Computed values

r²SCAN run on hexagonal SiC (#186), substitutional Cr on the Si site at the C core of the basal 90° Shockley partial dislocation, 4H polytype, Burgers vector 1/3⟨1-100⟩, line along ⟨11-20⟩, glide plane (0001), core structure: glide set, with the single-period reconstruction, one defect per 12.3 Å of line (remark: this method missed its lab check in Si) finished: binding energy to the dislocation (positive = attractive) at a Fermi level 0.51 eV above the VBM = 0.99 eV, binding energy to the dislocation (positive = attractive) at a Fermi level 2.07 eV above the VBM = 0.99 eV
r²SCAN run on hexagonal AlN (#186), V substituting for Al at a c-type threading screw dislocation (TSD), Burgers vector [0001], line along [0001], lowest core structure found, one defect per 10.0 Å of line (remark: this method missed its lab check in Si) finished: binding energy to the dislocation (positive = attractive) at a Fermi level 1.18 eV above the VBM = 2.03 eV, binding energy to the dislocation (positive = attractive) at a Fermi level 3.33 eV above the VBM = 2.38 eV
dielectric-dependent r2SCAN hybrid on r2SCAN geometries run on cubic GaSb (#216), substitutional Fe on the Ga site at the Sb-core 30° Shockley partial, Burgers vector 1/6⟨112⟩, line along ⟨110⟩, glide plane (111), core structure: glide set, with its core atoms paired along the line, one defect per 17.3 Å of line (remark: the same calculation in r2SCAN missed its lab check in Si; includes the potential of a charged line, which depends on the cell; an electronic state is unsure) finished: binding energy to the dislocation in charge state -1 (positive = attractive) = 0.46 eV
dielectric-dependent r2SCAN hybrid on r2SCAN geometries run on InP (F-43m), C on In's site at the P core of the 90° Shockley partial, Burgers vector 1/6⟨112⟩, line along ⟨110⟩, glide plane (111), core structure: glide set, with the double-period reconstruction, one defect per 16.7 Å of line (remark: the same calculation in r2SCAN missed its lab check in Si) finished: Eb to the dislocation (Eb > 0 attractive), EF at midgap, q_core = 0, q_bulk = +1 = 1.01 eV
r²SCAN run on Si (Fd-3m), interstitial Zr at the 90° Shockley partial, Burgers vector 1/6⟨112⟩, line along ⟨110⟩, glide plane (111), core structure: glide set, with the single-period reconstruction, one defect per 15.4 Å of line (remark: this method missed its lab check; the clean core has a lower form, which was corrected for) finished: binding energy to the dislocation (positive = attractive) at a Fermi level 0.08 eV above the VBM = 1.31 eV, binding energy to the dislocation (positive = attractive) at a Fermi level 0.59 eV above the VBM = 1.48 eV
HSE06 on r2SCAN geometries run on cubic BN (#216), Ga replacing B at a full screw dislocation, Burgers vector 1/2⟨110⟩, line along ⟨110⟩, lowest core structure found, one defect per 10.2 Å of line (remark: the same calculation in r2SCAN missed its lab check in Si) finished: binding energy to the dislocation in charge state 0 (positive = attractive) = 1.08 eV
r²SCAN run on cubic AlAs (#216), Al vacancy at the As-core 30° Shockley partial, Burgers vector 1/6⟨112⟩, line along ⟨110⟩, glide plane (111), core structure: glide set, with its core atoms paired along the line, one defect per 16.1 Å of line (remark: this method missed its lab check in Si; includes the potential of a charged line, which depends on the cell) finished: binding energy to the dislocation (positive = attractive) at a Fermi level 0.69 eV above the VBM = 1.22 eV, binding energy to the dislocation (positive = attractive) at a Fermi level 1.05 eV above the VBM = 1.28 eV
r2SCAN on PBEsol geometries run on Nb (Im-3m), Sn on Nb's site at the 1/2⟨111⟩ screw dislocation, Burgers vector 1/2⟨111⟩, line along ⟨111⟩, one defect per 8.5 Å of line (remark: this method missed its lab check in other metals; only the best place tried, as it's hardly bound or is repelled) finished: binding energy to the dislocation (positive = attractive) = -0.09 eV
dielectric-dependent r2SCAN hybrid on r2SCAN geometries run on cubic GaAs (#216), Si_Ga at the Ga core of the Lomer edge dislocation, Burgers vector 1/2⟨110⟩, line along ⟨110⟩, glide plane (001), core structure: 5/7 ring, one defect per 16.0 Å of line (remark: the same calculation in r2SCAN missed its lab check in Si; includes the potential of a charged line, which depends on the cell; the crystal between the cell's cores is strongly sheared) finished: binding energy to the dislocation in charge state +1 (positive = attractive) = 1.05 eV
r²SCAN run on cubic AlSb (#216), substitutional Ga on the Al site at the Sb-core 90° Shockley partial, Burgers vector 1/6⟨112⟩, line along ⟨110⟩, glide plane (111), core structure: glide set, with the double-period reconstruction, one defect per 17.5 Å of line (remark: this method missed its lab check in Si) finished: binding energy to the dislocation (positive = attractive) at a Fermi level 0.31 eV above the VBM = 0.04 eV, binding energy to the dislocation (positive = attractive) at a Fermi level 0.77 eV above the VBM = 0.32 eV
dielectric-dependent r2SCAN hybrid on r2SCAN geometries run on C (Fd-3m), N on C's site at the 90° Shockley partial, Burgers vector 1/6⟨112⟩, line along ⟨110⟩, glide plane (111), core structure: glide set, with the double-period reconstruction, one defect per 10.1 Å of line (remark: the same calculation in r2SCAN missed its lab check in Si) finished: Eb to the dislocation (Eb > 0 attractive), EF at midgap, q_core = 0, q_bulk = +1 = 1.67 eV
RPBE on PBEsol geometries run on cubic Ta (#229), antimony replacing tantalum at the pure edge (1/2)⟨111⟩ dislocation, Burgers vector 1/2⟨111⟩, line along ⟨112⟩, glide plane (110), one defect per 8.0 Å of line (remark: the same calculation in r2SCAN missed its lab check) finished: binding energy to the dislocation (positive = attractive) = 0.25 eV
dielectric-dependent r2SCAN hybrid on r2SCAN geometries run on hexagonal ZnO (#186), H interstitial at the c-screw threading dislocation, Burgers vector [0001], line along [0001], lowest core structure found, one defect per 10.4 Å of line (remark: the same calculation in r2SCAN missed its lab check in Si) finished: binding energy to the dislocation in charge state +1 (positive = attractive) = 1.58 eV
HSE06 on r2SCAN geometries run on CdTe (F-43m), Na on Cd's site at the Cd core of the Frank partial of interstitial type, Burgers vector 1/3⟨111⟩, line along ⟨110⟩, fault plane (111), lowest core structure found, one defect per 18.5 Å of line (remark: the same calculation in r2SCAN missed its lab check in Si; the core shifts or is rebuilt, so it depends on the defects' spacing; includes the potential of a charged line, which depends on the cell) finished: defect–dislocation binding energy (>0 attractive), Fermi level 65% up the band gap, core charge +1, bulk charge -1 = 1.28 eV, binding energy to the dislocation in charge state -1 (positive = attractive) = 0.81 eV
HSE06 on r2SCAN geometries run on hexagonal GaN (#186), H_N at an a-type edge threading dislocation, Burgers vector 1/3⟨11-20⟩, line along [0001], glide plane (1-100), core structure: 8 ring, one defect per 10.4 Å of line (remark: the same calculation in r2SCAN missed its lab check in Si; the clean core has a lower form, which was corrected for; the core shifts or is rebuilt, so it depends on the defects' spacing) finished: binding energy to the dislocation (positive = attractive) at a Fermi level 0.65 eV above the VBM = 2.68 eV, binding energy to the dislocation (positive = attractive) at a Fermi level 2.84 eV above the VBM = 5.11 eV
r²SCAN run on cubic Ge (#227), Te replacing Ge at a full screw dislocation, Burgers vector 1/2⟨110⟩, line along ⟨110⟩, core structure: glide set, reconstructed with a double period, one defect per 16.1 Å of line (remark: this method missed its lab check in Si; the clean core has a lower form, which was corrected for; the clean dislocation would itself be charged) finished: defect–dislocation binding energy (>0 attractive), Fermi level 48% up the band gap, core charge 0, bulk charge +2 = 1.09 eV